Simulation summary

compound	symmetry	theory	remark	InTiF5–InZrF5 mixing energy (Imm2 endmembers as reference) [meV per atom]
In2ZrTiF10	Cm	LDA	doubtful: it includes the strain energy of another functional's geometry	-1.301